Relaxed structures from a DFT study of interstitial Hf at the 90° Shockley partial in Si (Fd-3m)

They can include metastable forms and reference structures, such as a clean host or a free molecule. Learned potentials proposed many of the starting structures, and made any amorphous part.

The defect in the dipole's cell (HfSi576, charge -2), relaxed in r2SCAN:
577
Lattice="18.8433 -18.9121 -0.0004 21.0148 18.9121 -0.0003 0 0 15.3992" pbc="T T T"
Si 16.444 -13 0.034
Si 23.081 -12.987 0.043
Si 18.66 -12.207 0.033
Si 25.253 -12.15 0.04
Si 11.932 -9.83 0.022
Si 7.48 -6.65 0.043
Si 9.708 -5.784 0.042
Si 31.91 -3.235 0.044
Hf 30.399 0.999 0.001
Si 30.636 3.57 0.016
Si 30.71 5.931 0.023
Si 32.967 6.69 0.031
Si 26.254 9.071 0.003
Si 28.492 9.865 0.025
Si 15.183 12.139 0.022
Si 21.76 12.211 0.029
Si 17.352 12.983 0.026
Si 23.973 13.004 0.04
Si 21.003 -16.151 0.087
Si 16.54 -15.359 0.066
Si 9.703 -3.369 0.064
Si 5.073 -2.744 0.096
Si 31.754 -0.995 0.143
Si 37.95 -0.399 0.146
Si 35.343 2.735 0.069
Si 8.647 2.896 0.127
Si 4.336 3.571 0.094
Si 17.258 15.334 0.066
Si 23.877 15.363 0.076
Si 19.429 16.155 0.074
Si 4.739 -0.389 0.243
Si 2.482 0.404 0.169
Si 35.689 0.383 0.183
Si 9.098 0.617 0.521
Si 11.365 0.62 1.437
Si 15.75 -0.405 1.708
Si 19.89 -3.551 1.846
Si 13.152 -3.478 1.828
Si 28.668 -2.78 1.84
Si 15.449 -2.747 1.831
Si 22.119 -2.736 1.846
Si 22.36 -0.385 1.807
Si 28.973 -0.442 1.774
Si 18.003 0.383 1.777
Si 24.594 0.424 1.795
Si 18.29 2.73 1.83
Si 11.778 2.904 1.79
Si 20.519 3.547 1.849
Si 13.994 3.587 1.813
Si 15.28 -9.853 1.923
Si 21.942 -9.84 1.923
Si 28.516 -9.797 1.876
Si 17.512 -9.066 1.917
Si 24.139 -9.025 1.917
Si 30.728 -6.785 1.873
Si 17.548 -6.703 1.881
Si 24.163 -6.679 1.885
Si 13.084 -5.856 1.879
Si 19.779 -5.908 1.879
Si 26.37 -5.897 1.869
Si 26.464 -3.553 1.85
Si 24.924 2.766 1.867
Si 27.193 3.55 1.921
Si 14.056 5.927 1.851
Si 20.636 5.904 1.878
Si 27.308 5.911 1.915
Si 16.267 6.683 1.872
Si 22.863 6.706 1.891
Si 9.685 6.799 1.867
Si 16.29 9.025 1.906
Si 22.903 9.067 1.919
Si 11.9 9.809 1.872
Si 18.484 9.842 1.915
Si 25.131 9.859 1.932
Si 18.448 12.196 1.949
Si 17.683 -16.149 1.998
Si 19.882 -15.351 2.003
Si 13.065 -13.042 1.963
Si 19.779 -12.995 1.963
Si 15.296 -12.228 1.953
Si 21.978 -12.196 1.961
Si 10.812 -9.019 1.953
Si 10.83 -6.618 1.956
Si 32.933 -6.051 1.975
Si 6.324 -5.881 1.974
Si 6.254 -3.509 2.009
Si 35 -2.766 1.993
Si 8.474 -2.645 2.023
Si 31.877 2.616 1.982
Si 5.438 2.77 2.028
Si 34.125 3.486 1.961
Si 7.566 3.663 2.038
Si 7.505 5.995 1.97
Si 29.57 6.653 1.974
Si 29.606 9.051 1.956
Si 25.112 12.227 1.96
Si 20.644 12.999 1.958
Si 20.542 15.355 1.994
Si 22.736 16.153 2.006
Si 32.911 -3.734 2.065
Si 1.408 -0.4 2.084
Si 34.524 -0.426 2.078
Si 39.013 0.404 2.067
Si 32.153 0.241 2.202
Si 5.811 0.423 2.19
Si 8.091 -0.308 2.381
Si 12.385 -0.307 3.434
Si 14.675 0.396 3.609
Si 27.841 0.354 3.629
Si 12.033 -2.648 3.745
Si 19.066 -0.411 3.716
Si 25.616 -0.388 3.722
Si 21.303 0.41 3.74
Si 15.002 2.74 3.731
Si 10.774 3.754 3.74
Si 18.626 -9.85 3.846
Si 25.219 -9.821 3.846
Si 14.158 -9.057 3.844
Si 20.841 -9.053 3.842
Si 27.416 -9.046 3.804
Si 14.193 -6.677 3.808
Si 20.871 -6.696 3.809
Si 27.414 -6.726 3.793
Si 29.632 -6.048 3.788
Si 16.444 -5.91 3.802
Si 23.083 -5.887 3.806
Si 29.625 -3.743 3.758
Si 16.548 -3.55 3.763
Si 23.183 -3.534 3.775
Si 18.803 -2.76 3.768
Si 25.4 -2.74 3.763
Si 28.325 2.673 3.807
Si 21.593 2.758 3.779
Si 17.226 3.522 3.758
Si 23.839 3.562 3.795
Si 17.333 5.876 3.792
Si 23.964 5.922 3.817
Si 10.778 6.06 3.781
Si 12.999 6.735 3.78
Si 19.544 6.69 3.806
Si 26.208 6.712 3.843
Si 19.579 9.048 3.836
Si 12.999 9.056 3.8
Si 15.209 9.798 3.841
Si 21.791 9.85 3.848
Si 21.004 -16.152 3.933
Si 16.522 -15.364 3.907
Si 16.439 -13.002 3.882
Si 23.079 -12.99 3.892
Si 18.657 -12.211 3.881
Si 25.252 -12.155 3.889
Si 11.922 -9.858 3.873
Si 7.481 -6.647 3.896
Si 9.71 -5.783 3.892
Si 9.704 -3.368 3.913
Si 31.758 -2.896 3.939
Si 5.076 -2.745 3.944
Si 35.315 2.738 3.908
Si 30.673 3.348 3.901
Si 4.337 3.57 3.942
Si 30.704 5.777 3.882
Si 32.931 6.653 3.885
Si 26.251 9.082 3.861
Si 28.492 9.87 3.882
Si 15.185 12.124 3.891
Si 21.761 12.21 3.877
Si 17.345 12.992 3.876
Si 23.974 13.003 3.889
Si 17.249 15.349 3.916
Si 23.88 15.362 3.923
Si 19.423 16.158 3.921
Si 37.908 -0.401 3.975
Si 2.488 0.404 4.009
Si 35.622 0.378 3.999
Si 8.646 2.897 3.977
Si 4.743 -0.39 4.088
Si 31.233 -0.616 4.258
Si 9.097 0.619 4.373
Si 11.362 0.62 5.287
Si 29.009 -0.595 5.376
Si 15.746 -0.406 5.563
Si 18.003 0.382 5.637
Si 11.776 2.904 5.64
Si 28.516 -9.795 5.727
Si 30.73 -6.783 5.722
Si 17.551 -6.699 5.732
Si 24.154 -6.689 5.735
Si 13.084 -5.86 5.73
Si 19.781 -5.906 5.731
Si 26.36 -5.917 5.717
Si 26.418 -3.578 5.693
Si 13.152 -3.48 5.679
Si 19.891 -3.549 5.7
Si 28.634 -2.891 5.671
Si 15.448 -2.75 5.682
Si 22.122 -2.736 5.701
Si 22.364 -0.385 5.671
Si 24.597 0.42 5.658
Si 18.288 2.728 5.684
Si 24.945 2.761 5.712
Si 20.515 3.547 5.705
Si 27.236 3.513 5.731
Si 13.992 3.587 5.663
Si 14.053 5.928 5.702
Si 20.635 5.904 5.73
Si 16.268 6.675 5.722
Si 22.862 6.707 5.745
Si 9.685 6.8 5.718
Si 11.901 9.811 5.724
Si 17.68 -16.147 5.838
Si 19.88 -15.351 5.846
Si 13.078 -13.028 5.812
Si 19.778 -12.996 5.811
Si 15.305 -12.218 5.802
Si 21.977 -12.198 5.81
Si 15.285 -9.847 5.773
Si 21.939 -9.844 5.772
Si 17.515 -9.061 5.767
Si 10.81 -9.027 5.8
Si 24.135 -9.033 5.767
Si 10.828 -6.623 5.805
Si 32.916 -5.992 5.795
Si 6.324 -5.879 5.825
Si 32.857 -3.657 5.845
Si 34.988 -2.767 5.846
Si 31.934 2.642 5.842
Si 34.156 3.511 5.832
Si 27.322 5.884 5.757
Si 7.505 5.995 5.821
Si 29.586 6.625 5.801
Si 16.294 9.014 5.756
Si 29.61 9.031 5.8
Si 22.903 9.068 5.771
Si 18.483 9.842 5.762
Si 25.129 9.866 5.787
Si 18.45 12.198 5.793
Si 25.112 12.232 5.812
Si 20.646 13 5.804
Si 20.546 15.356 5.837
Si 6.255 -3.507 5.858
Si 8.475 -2.644 5.872
Si 1.409 -0.398 5.915
Si 39.012 0.406 5.885
Si 5.436 2.771 5.878
Si 7.565 3.664 5.889
Si 22.74 16.155 5.851
Si 34.599 -0.421 5.971
Si 5.81 0.424 6.037
Si 32.302 0.293 6.109
Si 8.089 -0.307 6.23
Si 12.378 -0.309 7.282
Si 28.045 0.31 7.4
Si 25.742 -0.385 7.523
Si 14.67 0.397 7.461
Si 27.418 -6.721 7.645
Si 29.638 -6.043 7.641
Si 29.643 -3.737 7.615
Si 16.551 -3.548 7.615
Si 23.197 -3.525 7.629
Si 18.809 -2.758 7.624
Si 12.029 -2.652 7.595
Si 25.418 -2.73 7.617
Si 19.076 -0.409 7.576
Si 21.319 0.409 7.603
Si 14.999 2.74 7.582
Si 28.379 2.662 7.625
Si 21.603 2.758 7.628
Si 17.223 3.519 7.609
Si 23.856 3.558 7.641
Si 10.774 3.756 7.591
Si 17.334 5.871 7.641
Si 10.778 6.062 7.632
Si 12.998 6.74 7.632
Si 16.45 -12.992 7.731
Si 23.079 -12.989 7.742
Si 18.665 -12.203 7.731
Si 25.252 -12.153 7.74
Si 11.926 -9.853 7.723
Si 18.632 -9.843 7.697
Si 25.22 -9.819 7.697
Si 14.163 -9.053 7.695
Si 20.847 -9.047 7.693
Si 27.418 -9.042 7.655
Si 7.481 -6.653 7.743
Si 14.196 -6.674 7.66
Si 20.878 -6.69 7.661
Si 16.447 -5.908 7.653
Si 23.092 -5.881 7.658
Si 9.709 -5.786 7.742
Si 30.714 3.376 7.739
Si 30.713 5.791 7.732
Si 23.968 5.918 7.666
Si 19.542 6.692 7.656
Si 26.216 6.698 7.681
Si 32.94 6.661 7.734
Si 19.579 9.05 7.683
Si 12.998 9.063 7.653
Si 26.255 9.072 7.706
Si 15.206 9.811 7.673
Si 21.79 9.852 7.697
Si 28.496 9.86 7.726
Si 15.179 12.142 7.703
Si 21.763 12.211 7.725
Si 17.349 12.988 7.719
Si 23.974 13.008 7.739
Si 20.998 -16.15 7.782
Si 16.549 -15.351 7.76
Si 9.701 -3.371 7.764
Si 31.784 -2.899 7.785
Si 5.075 -2.742 7.792
Si 37.971 -0.396 7.818
Si 35.726 0.4 7.842
Si 35.355 2.752 7.762
Si 8.646 2.898 7.827
Si 4.333 3.57 7.791
Si 17.26 15.341 7.753
Si 23.88 15.366 7.771
Si 19.432 16.156 7.763
Si 4.741 -0.387 7.934
Si 2.484 0.406 7.85
Si 31.323 -0.616 8.114
Si 9.094 0.619 8.222
Si 11.36 0.621 9.137
Si 29.104 -0.579 9.265
Si 15.744 -0.405 9.412
Si 26.446 -3.559 9.548
Si 13.15 -3.48 9.529
Si 28.667 -2.868 9.529
Si 15.448 -2.749 9.533
Si 22.434 -0.382 9.511
Si 17.998 0.383 9.486
Si 24.705 0.407 9.489
Si 18.287 2.73 9.533
Si 11.776 2.904 9.49
Si 20.515 3.548 9.55
Si 13.991 3.589 9.514
Si 15.29 -9.841 9.624
Si 21.945 -9.838 9.623
Si 28.517 -9.79 9.578
Si 17.521 -9.056 9.618
Si 10.812 -9.025 9.65
Si 24.141 -9.025 9.618
Si 30.731 -6.768 9.582
Si 17.557 -6.694 9.584
Si 24.166 -6.679 9.587
Si 32.933 -6.019 9.628
Si 13.084 -5.858 9.579
Si 19.789 -5.9 9.583
Si 26.372 -5.901 9.57
Si 19.904 -3.543 9.553
Si 22.14 -2.729 9.556
Si 24.969 2.755 9.553
Si 27.26 3.499 9.553
Si 14.053 5.929 9.552
Si 20.634 5.905 9.579
Si 27.333 5.875 9.594
Si 29.591 6.631 9.647
Si 16.267 6.678 9.564
Si 22.862 6.707 9.591
Si 9.685 6.803 9.569
Si 16.294 9.017 9.589
Si 22.902 9.069 9.619
Si 11.9 9.823 9.579
Si 18.485 9.841 9.61
Si 25.13 9.861 9.632
Si 18.453 12.195 9.638
Si 17.687 -16.143 9.696
Si 19.885 -15.347 9.702
Si 13.089 -13.02 9.66
Si 19.783 -12.991 9.662
Si 15.314 -12.211 9.653
Si 21.981 -12.193 9.661
Si 10.829 -6.622 9.655
Si 6.323 -5.878 9.671
Si 32.897 -3.698 9.666
Si 6.252 -3.507 9.707
Si 35.013 -2.775 9.681
Si 8.472 -2.644 9.723
Si 39.042 0.413 9.74
Si 31.968 2.64 9.669
Si 5.435 2.772 9.727
Si 34.177 3.521 9.679
Si 7.564 3.665 9.739
Si 7.505 5.997 9.672
Si 29.61 9.034 9.651
Si 25.111 12.229 9.66
Si 20.648 12.999 9.652
Si 20.551 15.355 9.682
Si 22.743 16.156 9.7
Si 1.426 -0.396 9.77
Si 34.7 -0.419 9.78
Si 32.452 0.306 9.884
Si 5.804 0.424 9.889
Si 8.085 -0.307 10.081
Si 12.379 -0.307 11.134
Si 28.137 0.326 11.325
Si 14.668 0.397 11.309
Si 12.03 -2.648 11.445
Si 19.085 -0.41 11.412
Si 25.814 -0.376 11.4
Si 21.333 0.408 11.426
Si 15 2.741 11.43
Si 10.772 3.754 11.44
Si 18.636 -9.841 11.548
Si 25.225 -9.812 11.548
Si 14.164 -9.052 11.544
Si 20.851 -9.043 11.544
Si 27.422 -9.031 11.507
Si 14.196 -6.672 11.509
Si 20.887 -6.685 11.512
Si 27.428 -6.707 11.499
Si 29.64 -6.004 11.502
Si 16.447 -5.907 11.502
Si 23.102 -5.871 11.509
Si 29.667 -3.688 11.489
Si 16.551 -3.547 11.464
Si 23.221 -3.515 11.484
Si 18.808 -2.758 11.47
Si 25.449 -2.715 11.476
Si 28.38 2.674 11.467
Si 21.604 2.757 11.469
Si 17.223 3.526 11.458
Si 23.854 3.555 11.473
Si 17.33 5.881 11.491
Si 23.97 5.916 11.511
Si 10.778 6.06 11.481
Si 12.997 6.739 11.482
Si 19.542 6.693 11.505
Si 26.218 6.693 11.519
Si 12.998 9.062 11.502
Si 19.577 9.05 11.534
Si 15.214 9.789 11.517
Si 21.789 9.853 11.547
Si 15.198 12.11 11.533
Si 21.004 -16.149 11.635
Si 16.543 -15.351 11.62
Si 16.453 -12.991 11.583
Si 23.081 -12.986 11.593
Si 18.668 -12.201 11.582
Si 25.254 -12.148 11.591
Si 11.928 -9.851 11.573
Si 7.478 -6.646 11.591
Si 9.708 -5.784 11.59
Si 9.701 -3.368 11.612
Si 31.844 -2.931 11.587
Si 5.074 -2.744 11.645
Si 35.344 2.749 11.62
Si 30.711 3.367 11.557
Si 4.337 3.572 11.643
Si 30.722 5.79 11.574
Si 32.945 6.664 11.58
Si 26.255 9.07 11.551
Si 28.491 9.872 11.568
Si 21.76 12.212 11.576
Si 17.358 12.982 11.567
Si 23.973 13.006 11.589
Si 17.274 15.335 11.595
Si 23.877 15.364 11.624
Si 19.443 16.155 11.611
Si 37.996 -0.394 11.669
Si 2.482 0.405 11.713
Si 35.761 0.403 11.683
Si 8.643 2.898 11.677
Si 31.427 -0.643 11.777
Si 4.738 -0.389 11.79
Si 9.092 0.619 12.073
Si 11.358 0.619 12.988
Si 29.363 -0.399 13.206
Si 15.748 -0.404 13.256
Si 18.005 0.387 13.325
Si 24.663 0.41 13.31
Si 11.776 2.903 13.339
Si 28.517 -9.793 13.426
Si 30.73 -6.768 13.428
Si 17.554 -6.698 13.432
Si 24.185 -6.658 13.437
Si 13.085 -5.855 13.429
Si 19.784 -5.904 13.43
Si 26.397 -5.863 13.421
Si 13.152 -3.477 13.378
Si 19.898 -3.547 13.398
Si 26.519 -3.507 13.402
Si 15.447 -2.747 13.38
Si 22.131 -2.732 13.397
Si 28.738 -2.712 13.395
Si 22.405 -0.384 13.35
Si 18.291 2.733 13.38
Si 24.942 2.756 13.397
Si 20.521 3.548 13.396
Si 27.22 3.506 13.372
Si 13.992 3.587 13.362
Si 14.054 5.927 13.4
Si 20.636 5.906 13.427
Si 27.32 5.88 13.444
Si 16.265 6.684 13.421
Si 22.864 6.707 13.437
Si 9.685 6.801 13.418
Si 11.898 9.822 13.427
Si 17.689 -16.145 13.548
Si 13.08 -13.031 13.508
Si 19.784 -12.99 13.513
Si 15.308 -12.22 13.502
Si 21.984 -12.188 13.512
Si 15.286 -9.847 13.473
Si 21.952 -9.831 13.473
Si 17.517 -9.061 13.467
Si 10.812 -9.018 13.495
Si 24.15 -9.01 13.468
Si 10.829 -6.617 13.504
Si 32.954 -6.075 13.461
Si 6.323 -5.88 13.523
Si 32.953 -3.769 13.451
Si 35.038 -2.783 13.53
Si 31.915 2.616 13.498
Si 34.148 3.5 13.55
Si 7.505 5.996 13.522
Si 29.573 6.654 13.466
Si 16.29 9.026 13.452
Si 22.902 9.068 13.468
Si 29.607 9.054 13.492
Si 18.484 9.842 13.463
Si 25.131 9.859 13.479
Si 18.45 12.195 13.494
Si 25.111 12.228 13.509
Si 20.645 13 13.506
Si 20.543 15.356 13.541
Si 19.887 -15.347 13.553
Si 6.252 -3.508 13.559
Si 8.472 -2.645 13.573
Si 1.415 -0.398 13.633
Si 34.736 -0.422 13.622
Si 32.487 0.269 13.604
Si 39.023 0.407 13.615
Si 5.436 2.771 13.579
Si 7.565 3.664 13.59
Si 22.738 16.154 13.556
Si 5.804 0.423 13.74
Si 8.085 -0.308 13.931
Si 12.383 -0.309 14.98
Si 27.853 0.347 15.24
Si 14.675 0.398 15.157
Si 27.423 -6.714 15.346
Si 29.634 -6.009 15.348
Si 29.645 -3.686 15.328
Si 16.551 -3.546 15.311
Si 23.193 -3.534 15.325
Si 18.806 -2.756 15.316
Si 25.421 -2.756 15.318
Si 12.03 -2.65 15.294
Si 19.077 -0.409 15.258
Si 25.636 -0.41 15.264
Si 21.316 0.41 15.271
Si 15.003 2.741 15.279
Si 21.603 2.758 15.321
Si 17.226 3.526 15.307
Si 23.852 3.56 15.329
Si 10.775 3.755 15.29
Si 17.333 5.88 15.342
Si 10.78 6.061 15.33
Si 13 6.736 15.329
Si 13.001 9.058 15.348
Si 18.629 -9.848 15.396
Si 25.223 -9.814 15.396
Si 20.844 -9.051 15.392
Si 14.168 -9.044 15.393
Si 27.421 -9.037 15.354
Si 14.199 -6.667 15.358
Si 20.876 -6.695 15.358
Si 16.448 -5.905 15.35
Si 23.088 -5.885 15.355
Si 28.219 2.771 15.366
Si 23.966 5.918 15.36
Si 19.544 6.693 15.355
Si 26.213 6.696 15.374
Si 19.578 9.05 15.385
Si 15.208 9.809 15.384
Si 21.79 9.852 15.397
